Simulation summary

Compound	Case	Method	Remark	Result
rearranged a-Si3N4 + F + NH system	one impact of a neutral 25 eV Ar atom, incident along the normal, aimed at a point 0.1 Å from the middle of the widest gap between the top atoms, on a line that passes 0.24 Å from H 1.7 Å below the top and 0.37 Å from N 2.5 Å below the top, slab at 0 K, depths below the host's highest atom, negative above it	r²SCAN molecular dynamics	the total energy wasn't well conserved; one trajectory, not a mean; a learned potential made the glass	projectile kinetic energy Ek at time 1.2 fs 25.05 eV; projectile kinetic energy Ek at time 7.1 fs 24.98 eV; projectile kinetic energy Ek at time 13 fs 23.88 eV; projectile kinetic energy Ek at time 19.7 fs 17.46 eV; projectile kinetic energy Ek at time 24.3 fs 10.84 eV; projectile kinetic energy Ek at time 27.8 fs 7.09 eV
bare W(100)	one impact of a neutral 8 eV He atom, incident along the normal, on a line that passes 0.35 Å from W 1.5 Å below the top and 1.87 Å from W 3.1 Å below the top, slab at 0 K, depths below the host's highest atom, negative above it	r²SCAN molecular dynamics	one trajectory, not a mean	projectile kinetic energy Ek at time 0.7 fs 7.89 eV; projectile kinetic energy Ek at time 4 fs 7.64 eV; projectile kinetic energy Ek at time 7.5 fs 7.02 eV; projectile kinetic energy Ek at time 11.1 fs 5.80 eV; projectile kinetic energy Ek at time 15.2 fs 4.20 eV; projectile kinetic energy Ek at time 20 fs 0.78 eV